Fe5 Mn2 (P1̄) was studied in MEAM (force field), where its G_VRH equals 78.70 GPa, its E_VRH equals 202.0 GPa, its Voigt-Reuss-Hill Poisson ratio ν_VRH equals 0.283, its aggregate compressional wave velocity VP equals 5.791 km s⁻¹, its aggregate shear-wave velocity VS equals 3.185 km s⁻¹ and its Debye temperature from elastic wave velocities equals 463.0 K.
ordered Hg₀.₂₅Zn₀.₂₅Cd₀.₅S (Amm2) was studied in Stillinger-Weber (force field), where its G_VRH equals 32.84 GPa, its E_VRH equals 84.50 GPa, its highest Γ-point phonon frequency of the simulation cell equals 422.4 cm⁻¹, its ΔH_mix relative to HgZn₃S₄ (Amm2) and HgCd₃S₄ (Amm2) equals 15.00 meV/atom, its Voigt-Reuss-Hill Poisson ratio ν_VRH equals 0.286 and its aggregate compressional wave velocity VP equals 4.490 km s⁻¹.